Calculations on interstitial oxygen in amorphous indium gallium zinc oxide (In:Ga:Zn = 2:1:1) (at a site where it rests at charge 0 as a peroxide ion, with O bonded to Zn at 2.06 Å, In at 2.18 Å, In at 2.40 Å, and O bonded to In at 2.16 Å, In at 2.19 Å, Zn at 2.28 Å) with HSE06 (remark: a learned potential made the glass; not checked against measurements, and a related check on crystals missed; a single hole may be bound too weakly; one site in one model) yield an effective correlation energy U of -0.61 eV.
With r2SCAN molecular dynamics, we obtain for a recoiling N atom in AlN in P63mc (wurtzite structure, bonded to 4 Al, 192-atom cell at 0 K, kicked along [0.19 0.81 -1 0.17], 14° from pointing at a bonded neighbour, on a line that passes 0.4 Å from the Al atom 1.8 Å ahead, one trajectory after a recoil of 61.6 eV) a kinetic energy of the struck atom (at 292.14 fs) of 0.08 eV.
With r²SCAN, we obtain for a Ga atom (bonded to 4 O; 2.82 Å from the defect) at interstitial H (charge +1; as a hydroxyl; nearest metals In at 2.4 Å, Ga at 2.5 Å, Ga at 2.6 Å, Ga at 2.8 Å and Ga at 3.0 Å) in amorphous In-Ga-Zn oxide (In:Ga:Zn = 1:4:1) (remark: not checked against measurements; a learned potential made the glass; without the cell's charged background, about 0.2 eV higher per unit of positive charge; with the core hole its sign may differ) an initial-state Ga 1s binding-energy shift (relative to its element's mean in the defect-free film) of -0.29 eV and an initial-state Ga 1s binding-energy shift (relative to the same atom without the defect) of 0.10 eV.
With LDA, we obtain for Gd,Nb-codoped polar orthorhombic HfO2 (Pca2₁) with 12.5% Gd and 12.5% Nb on the cation sites (zero stress, one Hf24Gd4Nb4O64 SQS supercell, coherent switching path through the t-phase) (remark: the same calculation in r2SCAN+rVV10 missed its lab check; real films switch at far lower fields) an intrinsic coercive field from the path's steepest slope (forward) of 10.7 MV/cm and an intrinsic coercive field from the path's steepest slope (backward) of 12.6 MV/cm.
With ωB97M-V/SMD//B3LYP-D4, we obtain for the first transition state (TS1) along the pathway by which H3PO4 breaks the Si–Ge bond of Si(GeH3)(OH)2-GeH3 (a cluster representing SiGe) in water (3 further explicit waters, etchant at 1 mol/L, associative path; at this point: Si-O forms) a Si-Ge Wiberg bond order (bond to the leaving group) of 0.91, an intrinsic atomic orbital charge on the central Si of 1.17 e, an intrinsic atomic orbital charge on the leaving Ge of 0.19 e and a Si-O Wiberg bond order (forming bond) of 0.22.
Calculations on CH3OH(a) → CH2OH(a) + H(a) on the Mo(110) surface with a preadsorbed fluorine density of 10.7 atoms/nm² (1.12 nm² of surface per periodic cell) with RPBE//rev-vdW-DF2 (remark: the layer has a lower arrangement that the search missed; the barrier may be too high, as the path starts above the reactants' lowest state; counts from the reactant's rearranged layer; the top may be too high, as its layer is in a higher form than the reactant's; any barrier to entering the layer is left out) yield an energy of the transition state relative to the gas-phase reactant of 1.36 eV.
Calculations on a gain peak (mostly the O-H stretch of OH bonded to Hf) in the infrared difference spectrum (after less before, reacting groups only, field normal to the surface, 20 cm-1 line width) of the step Hf-O-H* + HfCl4 → Hf-O-HfCl3* + HCl (earlier: HfCl4 binds at O-H and loses Cl as HCl, then H2O replaces the grafted group's Cl with OH, releasing HCl (three times)) on α-cristobalite SiO2(101) slab bearing 4.9 single silanols (≡Si-OH) per square nanometer of surface (cell covering 1.6 square nanometres) with r2SCAN+rVV10 (remark: such values missed their lab check in r2SCAN+rVV10; the product may have lower forms) yield a harmonic wavenumber of 3860 cm-1.
Calculations on the etch step (*C)3SiH + HF(g) + HF(g) → (*C)3SiF + HF(g) + H2(g) (HF replacing H, with a second HF as the proton's relay) on (0001) face of 4H-SiC with one hydrogen atom bonded to every surface silicon atom (computational cell spanning 0.98 nm² in the surface plane) with r2SCAN+rVV10 (remark: not checked against measurements; on the hexagonally stacked one of this polytype's two terraces) yield a co-adsorption energy of both molecules before reaction (negative if bound) of -0.49 eV, a reaction energy (from the separated reactants to the separated products) of -1.39 eV, a reaction energy (from the separated reactants to the adsorbed products, before desorption) of -1.67 eV and a desorption energy of both gaseous products of 0.29 eV.
Calculations on Si on Hf's site next to a vacancy of Hf in monoclinic HfO2 in P21/c (charge -3, spin 1/2, about C1 symmetry, nucleus: O with 3 Hf at 2.05 to 2.15 Å, 2.56 Å from the atom with the most spin) with HSE06 yield a principal ¹⁷O hyperfine value (smallest in size) of -3.12 MHz, a principal ¹⁷O hyperfine value (middle in size) of -3.51 MHz, a principal ¹⁷O hyperfine value (largest in size) of -38.6 MHz and a core-polarization part of the isotropic ¹⁷O hyperfine coupling of 9.73 MHz.
Calculations on the gas-phase reaction AlMe2(vinyl) → AlMe2 + vinyl with ωB97M-V//PBE0-D3(BJ) (remark: not checked against measurements) yield a bond dissociation enthalpy at 298 K of 392.6 kJ/mol, a Gibbs energy of reaction at 298 K and 1 bar of 344 kJ/mol, a Gibbs energy of reaction at 500 K and 1 bar of 310 kJ/mol and a Gibbs energy of reaction at 700 K and 1 bar of 276 kJ/mol.
Calculations on SF6 adsorbed on amorphous Al2O3 with 7.2 F per nm² (undissociated, 0.90 molecules/nm²) with r2SCAN+rVV10 (remark: not checked against measurements; one small patch, and a learned potential made the glass; the surface is metastable, as it has a lower form) yield an adsorption energy (negative if bound) of -0.46 eV.
With rev-vdW-DF2 on r2SCAN+rVV10 geometries, we obtain for one H2 molecule in x = 1.75 composition of a-SiOₓ modeled by Si40O70 (at one cell's limiting aperture, a ring window of 7 Si and 5 O atoms, centered 1.91 Å from the closest atom of the undeformed glass, nearest contact H–O 2.19 Å) (remark: not checked against measurements; the glass is a bond-switching model) a barrier to permeation (highest point of the easiest path through the glass, relative to the free gas) of 0.54 eV and a barrier to diffusion (highest point of the easiest path through the glass, relative to the lowest site) of 0.69 eV.
With ωB97M(2)//PBE0-D3(BJ), we obtain for the gas-phase reaction AlH2(Me-amd) → AlH2(CH3) + CH3NCNCH3 (Me-amd: N,N'-dimethylacetamidinate) (remark: the same calculation in ωB97M-V missed its lab check on main-group barriers; the saddle lies below the separated products; a bond opens before this saddle, over an unknown barrier) an activation enthalpy at 298 K (one step) of 256.3 kJ/mol.
Calculations on Ti_i in β-Si3N4 in #176 with r2SCAN with HSE06 band edges (remark: a lower state may be missing) yield a zero phonon line (electron capture at charge +2) of 3.08 eV, a relaxation energy (electron capture at charge +2) of 0.46 eV, a mean phonon energy (electron capture at charge +2) of 91 meV, a lower bound on the Huang Rhys factor (electron capture at charge +2) of 5.1, a classical barrier to nonradiative capture (electron capture at charge +2) of 3.71 eV and an emission width at 300 K (electron capture at charge +2) of 0.50 eV.
Calculations on CH3CH(ads) → CH3(ads) + CH(ads) on Cu(111) with r2SCAN+rVV10//rev-vdW-DF2 (remark: the same calculation in rev-vdW-DF2 missed its lab check) yield an activation barrier from the adsorbed reactant of 1.32 eV.
Calculations on an O atom (bonded to 1 In, 1 Ga and 2 Zn; to 1 Ga and 2 Zn without the defect; 2.64 Å from the defect) at an O vacancy holding two H (charge 0; as two H on metals; the missing O was bonded to 3 In and 1 Zn; nearest metals Zn at 1.9 Å, In at 2.2 Å, In at 2.2 Å, In at 2.3 Å and Zn at 3.0 Å) in amorphous-phase InGaZnO4 with r²SCAN (remark: such values missed their lab check; a learned potential made the glass) yield a quadrupole coupling C_Q of ¹⁷O of -1.52 MHz and a field-gradient asymmetry η of 0.68.